First-principles data

r²SCAN on r²SCAN+rVV10 geometries gives the adsorbed product of the step O-H* + Ti(NMe2)4 → O-Ti(NMe2)3* + HNMe2 on OH/H-terminated Ge(100)-(2×1) (one of each per dimer, all OH on the same side of the dimer row) (surface coverage 0.78 nm⁻²) (remark: the product may have lower forms) a ΔVL on adsorption with respect to the adsorbate-free substrate of -0.48 eV.

HSE predicts that O on S's site next to O on S's site in 2H-MoS2 (P63/mmc) (2H polytype, at the measured lattice, charge 0, D3h symmetry, local vibrational mode: the 2nd highest of 4, shared by the defect's O and O) has a harmonic wavenumber ν̃ of 545 cm^-1.

TASK gives an N vacancy in the near-interface region of SiO₂ on polar-face GaN (distance from interface 1 3.9 Å, within GaN, (0001) Ga-face in contact with SiO₂) (remark: one site in one model; a metastable level in HSE06; the same calculation in HSE06 missed its lab check) a (+3/+2) charge transition level above the VBM of GaN of 0.11 eV.

HSE06 on r²SCAN geometries gives a Ga atom (bonded to 4 O; 3.71 Å from the defect) at an O vacancy (charge +2; the missing O was bonded to 1 In and 2 Ga; nearest metals Ga at 2.2 Å, Ga at 2.4 Å, Ga at 2.8 Å, Ga at 2.8 Å and In at 2.9 Å) in amorphous indium-gallium oxide (1:5 In:Ga) (remark: such values missed their lab check; a learned potential made the glass) a ⁷¹Ga quadrupolar coupling constant C_Q of 15.7 MHz.

r²SCAN gives oxygen vacancy near the a-ZrO₂/a-SiO₂ interface (d = 4.1 Å from interface 2 into a-SiO₂, local coordination 2 × Si, E_F = E_V (a-ZrO₂), μ ref. O₂ molecule) (remark: one site in one model; not checked against measurements) an E_form(q = +1) of 5.10 eV and an E_form(q = 0) of 5.73 eV.

TASK predicts that interstitial H near the interface of pseudomorphic Al0.25Ga0.75As on GaAs(001) (2.8 Å into the Al0.25Ga0.75As from interface 1, bonded to 1 As + 1 Ga at charge +1, bonded to 1 Al at charge -1) (remark: one site in one model; its depth differs with its charge; the same calculation in HSE06 missed its lab check) has a (+1/-1) charge transition level above the VBM of GaAs of 0.62 eV.

r²SCAN+rVV10 predicts that a gain peak (mostly the C-O stretch of CO bonded to Ni) in the infrared difference spectrum (after less before, reacting groups only, field normal to the surface, 20 cm-1 line width) of the step Ni(CO)4 → Ni(CO)3* + CO* on bare ruthenium (0001) substrate (simulation cell of 1.0 nm²) (remark: such values missed their lab check in r2SCAN+rVV10; the product may have lower forms) has a band position (harmonic approximation) of 2105 cm^-1.

r²SCAN predicts that a F interstitial in RuO₂ (ruthenium dioxide) (P4₂/mnm, #136) (alternative low site, F in a 2 Ru + 4 O environment, host O displaced, 1.19 Å from the nearest perfect-lattice O site) (remark: not checked against measurements; run without spin, though r2SCAN would give the crystal moments) has a ΔE without ZPE vs. the lowest-energy r2SCAN site (F next to 3 Ru and 4 O, host O off-lattice) of 0.04 eV.

HSE06 ΔSCF on r²SCAN geometries predicts that a Zn atom (neighbours O at 1.97, 2.04, 2.07 and 2.16 Å; H at 1.73 Å; nearest metal In at 2.99 Å; 1.52 Å from the defect) at an O vacancy holding one H (charge -1; as H on metal; the missing O was bonded to 1 In, 1 Ga and 1 Zn; nearest metals Zn at 1.5 Å, In at 2.1 Å, Ga at 2.5 Å, Zn at 3.3 Å and Zn at 3.4 Å) in amorphous In-Ga-Zn oxide (In:Ga:Zn = 5:1:3) (remark: not checked against measurements; a learned potential made the glass; it may ionize in a larger cell; metals trap two of the electrons, and in HSE06 such forms are almost never as stable as charge +1; without the cell's charged background, about 0.2 eV higher per unit of positive charge) has a ΔE_B(Zn 2p) with respect to the pristine-film Zn average of -0.55 eV.

LAK on r²SCAN geometries gives an O atom (neighbours Ga at 1.88 Å (which has 4 O), Ga at 1.91 Å (4 O), In at 2.30 Å (6 O), In at 2.34 Å (6 O); 3.99 Å from the defect) at an O vacancy holding one H (charge +1; as H on metal; the missing O was bonded to 3 In and 1 Ga; nearest metals In at 2.2 Å, In at 2.2 Å, In at 2.2 Å, Ga at 2.3 Å and Ga at 4.0 Å) in amorphous indium-gallium oxide (2:1 In:Ga) (remark: such values missed their lab check; a learned potential made the glass) a ¹⁷O quadrupole coupling C_Q (eQV_zz/h) of -3.85 MHz and an EFG asymmetry parameter η of 0.22.

HSE predicts that substitutional K on the Si site in Si₂CN₄ (silicon carbodiimide nitride) (Aea2, #41) has a PL band width W(300 K) for electron capture by the -2 state of 0.80 eV.

r²SCAN+rVV10 predicts that PH₃ adsorbed on the hydroxylated (1̄11) surface of monoclinic ZrO₂ carrying 2.3 terminal OH, 2.3 bridging OH and 2.3 H₂O per nm² (undissociated, 0.75 molecules/nm²) has a Bader charge on the adsorbate (net, positive for electron loss) of 0.07 e and a vacuum level shift ΔE_vac due to adsorption of -0.30 eV.

r²SCAN+rVV10 gives CH4 adsorbed on GaN(0001), with H on three in four of the top Ga atoms (coverage 0.95 per nm², intact) (remark: the slab has an unscreened polarization field) an energy cost of deforming the surface to its adsorbed geometry of 0.04 eV, an adsorbate distortion energy of 0.03 eV, an interaction energy of the deformed adsorbate and surface of -0.43 eV, a ΔE_c,nl on adsorption (nonlocal dispersion term) of -0.17 eV, a ΔE_ZPE on adsorption of 0.03 eV and a highest-frequency harmonic mode of the adsorbate of 3117 cm^-1.

rev-vdW-DF2 gives an ordered monolayer of the thiol C6H6S (R-SH → RS* + ½ H2, R = phenyl) on adsorbate-free Pd(111) surface (5.09 molecules/nm², 2 per cell) (remark: r2SCAN+rVV10's magnetism here may be an artefact) a ⟨N_bonds⟩ (molecule–surface) of 3 per molecule and an average S–Pd bond length (molecule–surface) of 2.28 Å.

PW6B95-D3(BJ)//ωB97X-D3(BJ) gives the metathesis reaction BBr₃ + TiCl₄ → BBr₂Cl + TiBrCl₃ in the gas phase (remark: not checked against measurements) a singlet TS enthalpy at 298 K with respect to the isolated reactants (step 2 of 2) of 19.9 kJ mol⁻¹.

HSE gives Sn on Ga's site next to Zn on Ga's site in InGaZnO4 (P2/m) (Ga and Zn ordered in rows, charge +1, spin 1/2, about C1 symmetry, nucleus: Zn with 4 O at 1.93 to 1.97 Å, 2.54 Å from the atom with the most spin) a quadrupole coupling constant of ⁶⁷Zn of -5.46 MHz, an EFG asymmetry parameter η of 0.51, an integrated spin magnetization in the atom's Voronoi volume of 0.010 electrons, a s-orbital spin population in the atom's PAW sphere of -0.004 electrons, a p contribution to the site's PAW-sphere spin magnetisation of -0.005 electrons and an atomic d spin population ρ_d (PAW sphere) of 0.020 electrons.

HSE06 on r²SCAN geometries predicts that a Zn atom (bonded to 5 O; 3.68 Å from the defect) at an O vacancy with one H 2.4 Å away (charge -1; as H on metal; the missing O was bonded to 1 In and 3 Zn; the metals nearest to the vacant site are In at 1.7 Å, Zn at 1.8 Å, Zn at 2.0 Å, Zn at 2.3 Å and In at 3.3 Å) in amorphous In-Zn oxide (In:Zn = 1:3) (remark: such values missed their lab check; a learned potential made the glass; it may ionize in a larger cell; metals trap two of the electrons, and in HSE06 such forms are almost never as stable as charge +1) has a ⁶⁷Zn NMR quadrupolar coupling parameter C_Q of 11.7 MHz.

r²SCAN+rVV10 gives MoCl₅ on hydroxylated bixbyite Y₂O₃(111) with 3.1 bridging OH per nm² (undissociated, 0.52 molecules/nm²) (remark: at best metastable, as a reacted form is lower in r2SCAN+rVV10; a bond of the surface opens) a Bader charge on the adsorbate (net, positive for electron loss) of -0.64 e, a vacuum level shift ΔE_vac due to adsorption of 1.28 eV and an unsigned net spin moment of the adsorbate by Hirshfeld population analysis of 1.02 μ_B.

r²SCAN + T-matrix and Boltzmann transport gives substitutional Zr on the In site in hexagonal indium nitride (+1 charge state, 1 × 10²⁰ defects per cm³, excluding scattering by free carriers, isotropic average) (remark: this method missed its lab check on dopants that give free carriers; the defect's scattering is probably a little low) a 300 K lattice thermal conductivity with phonon MFPs boundary-limited to 20 nm of 11.0 W m⁻¹ K⁻¹, a 300 K lattice thermal conductivity with phonon MFPs boundary-limited to 100 nm of 26.9 W m⁻¹ K⁻¹ and a 300 K lattice thermal conductivity with phonon MFPs boundary-limited to 1000 nm of 54.6 W m⁻¹ K⁻¹.

r²SCAN predicts that an O atom (bonded to 4 In; 2.94 Å from the defect) at an O vacancy holding one H (charge -1; as H on metal; the missing O was bonded to 2 In and 1 Ga; nearest metals Ga at 1.9 Å, In at 2.3 Å, In at 2.5 Å, In at 3.6 Å and Ga at 3.7 Å) in amorphous In-Ga oxide (In:Ga = 1:1) (remark: not checked against measurements; a learned potential made the glass; it may ionize in a larger cell; metals trap two of the electrons, and in HSE06 such forms are almost never as stable as charge +1; without the cell's charged background, about 0.2 eV higher per unit of positive charge; with the core hole its sign may differ) has an initial-state chemical shift of the O 1s binding energy from its mean in the defect-free film of 0.35 eV and an O 1s binding energy shift without final-state effects, relative to the same atom in the absence of the defect of -0.08 eV.

transition-state theory on r²SCAN+rVV10 gives one CO molecule in As₂Se₃ with an amorphous structure (remark: not checked against measurements; a learned potential made the glass; uncertain by an order of magnitude or more; a real film may be far more permeable; in some cells a lower path may be missing, or one of the path's saddles is unconfirmed, so the barrier may be too low) a log10 of the permeation coefficient in mol/(m·s·Pa) (low-pressure limit, 25 °C, median of 5 cells) of -30.2, a log10 of the permeation coefficient in mol/(m·s·Pa) (low-pressure limit, 200 °C, median of 5 cells) of -24.7 and a log10 of the permeation coefficient in mol/(m·s·Pa) (low-pressure limit, 400 °C, median of 5 cells) of -21.7.

ωB97M-V//ωB97X-D3(BJ) gives gaseous Rh(OH)3 an E_T − E_S of 32.0 kJ mol⁻¹.

HSE predicts that the C-C pair (C_N–C_N) in c-boron nitride (ground-state configuration in each charge state) (remark: not checked against measurements) has a relaxation volume of the defect with charge 0 of 3.5 Å^3, a lower bound over defect orientations of the formation energy change per unit tensile biaxial strain in the (001) plane, defect charge 0 of -225 meV/%, a (dE_f/dε_∥)_max over orientations, (001) biaxial strain, tension positive, q = 0 of 41 meV/%, a strain derivative of the defect formation energy for uniaxial stress along [110] (tensile strain positive), charge state 0, minimum over defect orientations of -113 meV/% and a rate of change of the formation energy with uniaxial-stress tensile strain along [110], q = 0, highest value over orientations of 143 meV/%.

HSE gives the Ga-Ta pair (Ga_Hf–Ta_Hf) in HfZrO₄ (HZO) (Pc, #7) (polar orthorhombic phase, Hf and Zr in alternate (001) planes, charge +1, spin 1/2, about C1 symmetry, nucleus: O with 2 Hf at 2.03 to 2.23 Å and 1 Zr at 2.15 Å, 2.61 Å from the atom with the most spin) (remark: a lower, rearranged state exists) a ¹⁷O isotropic hyperfine coupling constant of -15.0 MHz, a uniaxial hyperfine constant b of the oxygen-17 nucleus (A∥ = a + 2b) of -13.5 MHz, a ¹⁷O nuclear quadrupole coupling e²Qq/h of 1.89 MHz, an EFG asymmetry parameter η of 0.69, an integrated spin magnetization in the atom's Voronoi volume of 0.076 electrons and a s-orbital spin population in the atom's PAW sphere of 0.002 electrons.